DFT results

PBEsol gives rhombohedral Bi2 Fe1 O6 Sc1 in R3, no. 146 (+3% equibiaxial strain in (11-20), other strain components zero) (remark: doubtful) a strain energy per atom of 14.12 meV/atom.

MACE-MPA-0 (machine-learned potential) gives RhCo2 in P-6m2 (-1% uniaxial strain along [0001]) a strain energy per atom of 1.338 meV/atom and a σ (uniaxial, tension positive) of -3.483 GPa.

PET-MAD-S 1.6 (machine-learned potential) predicts that rocksalt tin monotelluride in Fm-3m, no. 225 (+2.4% uniaxial deformation along [110], cell otherwise fixed) has a strain energy per atom of 3.504 meV/atom and a σ (uniaxial, tension positive) of 1.437 GPa.

PET-OMAD-S (machine-learned potential) predicts that tetragonal Ir1 Na8 O8 Pt1 in P4/m, no. 83 (+3.6% uniaxial deformation along [110], cell otherwise fixed) has a strain energy per atom of 4.549 meV/atom and a σ (uniaxial, tension positive) of 2.820 GPa.

AM05 predicts that orthorhombic As1 Ca1 I1 Mg1 in Pmm2, no. 25 (+1% (001) biaxial strain) has a strain energy per atom of 0.629 meV/atom and a mean in-plane stress σ∥ (positive = tensile) of 0.289 GPa.

SevenNet-0 (machine-learned potential) gives rhombohedral As1 Cl1 La1 Rb1 in R3m, no. 160 (-0.5% (0001) biaxial strain) a strain energy per atom of 0.358 meV/atom and a mean in-plane stress σ∥ (positive = tensile) of -0.338 GPa.

EAM (force field) predicts that monoclinic Fe1 Mo1 Ti2 in P2/m, no. 10 (+2% uniaxial deformation along [001], cell otherwise fixed) (remark: doubtful: it relaxed to a cell whose proportions differ from the given one's by over 8%) has a strain energy per atom of 4.284 meV/atom and a σ (uniaxial, tension positive) of 4.348 GPa.

MACE-MPA-0 (machine-learned potential) gives monoclinic N1 Nb1 Ta1 in Cm, no. 8 (+1.6% uniaxial deformation along [100], cell otherwise fixed) a strain energy per atom of 4.428 meV/atom and a σ (uniaxial, tension positive) of 6.388 GPa.

LDA predicts that trigonal Ag1 Br2 K1 in P-3m1, no. 164 (-0.75% (0001) biaxial strain) has a strain energy per atom of 0.478 meV/atom and a mean in-plane stress σ∥ (positive = tensile) of -0.382 GPa.

PET-OMAD-S (machine-learned potential) gives monoclinic As1 O10 P1 Sb2 in C2, no. 5 (-2.25% uniaxial deformation along [001]) a strain energy per atom of 4.519 meV/atom and a σ (uniaxial, tension positive) of -4.957 GPa.

MACE-MPA-0 (machine-learned potential) predicts that orthorhombic Bi1 O6 Pb2 Ta1 in Amm2, no. 38 (+1% equibiaxial strain in (001), other strain components zero) has a strain energy per atom of 2.046 meV/atom and a mean in-plane stress σ∥ (positive = tensile) of 1.823 GPa.

PET-OMat-S+D3(BJ) (machine-learned potential) predicts that orthorhombic Mo3 S8 W1 in Imm2, no. 44 (+1% (010) biaxial strain) has a strain energy per atom of 2.921 meV/atom and a mean in-plane stress σ∥ (positive = tensile) of 2.612 GPa.

PBEsol gives orthorhombic Ge2 Hf1 Si2 Ti1 in F222, no. 22 (-3% uniaxial deformation along [100]) (remark: doubtful) a strain energy per atom of 11.68 meV/atom.

PET-OMat-S (machine-learned potential) gives zinc-blende GaBi in F-43m (-1.6% uniaxial strain along [001]) a strain energy per atom of 0.716 meV/atom and a σ (uniaxial, tension positive) of -0.479 GPa.

PET-OMat-S (machine-learned potential) predicts that monoclinic Ge2 N8 Si3 Sn1 in Pm, no. 6 (-2% uniaxial deformation along [001]) has a strain energy per atom of 3.367 meV/atom and a σ (uniaxial, tension positive) of -4.272 GPa.

PBE gives benitoite-type barium zirconium trisilicate (-4.5% (0001) biaxial strain) a strain energy per atom of 32.02 meV/atom and a mean in-plane stress σ∥ (positive = tensile) of -7.970 GPa.

PBEsol predicts that monoclinic Mg1 O6 Sn2 Zn1 in Pm, no. 6 (+0.5% uniaxial deformation along [010]) has a strain energy per atom of 0.065 meV/atom and a σ (uniaxial, tension positive) of 0.395 GPa.

MACE-MPA-0 (machine-learned potential) gives trigonal Au3 I1 P1 Rb1 in P3m1, no. 156 (sheared by +4.5% between the [11-20] and [0001] axes) a strain energy per atom of 0.591 meV/atom and a shear stress of 0.118 GPa.

PET-MAD-S 1.6 (machine-learned potential) gives Ga2AlN2P in P3m1 (-1.5% biaxial strain in the (0001) plane) a strain energy per atom of 4.875 meV/atom and a mean in-plane stress σ∥ (positive = tensile) of -3.933 GPa.

vdW-DF-C09 gives marcasite-type ruthenium diantimonide (+1.2% (001) biaxial strain) a strain energy per atom of 6.286 meV/atom and a mean in-plane stress σ∥ (positive = tensile) of 3.753 GPa.

PET-OMat-S (machine-learned potential) gives a 2D sheet of Ca1 Cd1 Cl4 (uniaxial ΔL/L0 = -1.5% along the in-plane direction orthogonal to a shortest lattice vector) a strain energy per atom of 0.707 meV/atom and a uniaxial stress (tension positive) of -0.326 N/m.

SevenNet-l3i5+D3(BJ) (machine-learned potential) gives orthorhombic Al1 As4 In6 Sb3 in Imm2, no. 44 (+0.5% (001) biaxial strain) a strain energy per atom of 0.283 meV/atom and a mean in-plane stress σ∥ (positive = tensile) of 0.294 GPa.

PBE+D4 predicts that trigonal Al1 Ga2 P3 in P3m1, no. 156 (-1.2% (0001) biaxial strain) has a strain energy per atom of 3.658 meV/atom and a mean in-plane stress σ∥ (positive = tensile) of -2.467 GPa.

EAM (force field) gives mu-Ta7Co6 (sheared by +2.25% between the [0001] and [11-20] axes) a strain energy per atom of 0.533 meV/atom and a shear stress of 0.522 GPa.

PBE gives rhombohedral Al2 La1 Lu1 O6 in R32, no. 155 (+2% (0001) biaxial strain) (remark: doubtful) a strain energy per atom of 11.21 meV/atom.

r2SCAN predicts that orthorhombic Ni1 Pd1 Si2 in Pmc2_1, no. 26 (-2.4% uniaxial deformation along [100]) (remark: doubtful) has a strain energy per atom of 2.568 meV/atom.

PET-OMat-S (machine-learned potential) gives Ti2C in Fd-3m (-0.5% biaxial strain in the (001) plane) a strain energy per atom of 0.283 meV/atom and a mean in-plane stress σ∥ (positive = tensile) of -0.663 GPa.

PBE predicts that K2NaAlF6 in Fm-3m (+1.5% biaxial strain in the (111) plane) has a strain energy per atom of 1.200 meV/atom and a mean in-plane stress σ∥ (positive = tensile) of 1.263 GPa.

SevenNet-0 (machine-learned potential) predicts that monoclinic Ge4 O16 Si2 Sn1 Zr1 in Cm, no. 8 (-2.4% uniaxial deformation along [001]) has a strain energy per atom of 4.934 meV/atom and a σ (uniaxial, tension positive) of -6.499 GPa.

MACE-MPA-0 (machine-learned potential) gives antiperovskite MgCNi3 (-1.6% uniaxial deformation along [001]) a strain energy per atom of 2.440 meV/atom and a σ (uniaxial, tension positive) of -4.424 GPa.

PBE gives LaSi2NbO8 in I-4m2 (+0.75% biaxial strain in the (001) plane) a strain energy per atom of 0.977 meV/atom and a mean in-plane stress σ∥ (positive = tensile) of 2.004 GPa.

MEAM (force field) predicts that Co2Ni5Al7 in P2/m (+2.4% biaxial strain in the (010) plane) has a strain energy per atom of 8.843 meV/atom and a mean in-plane stress σ∥ (positive = tensile) of 4.395 GPa.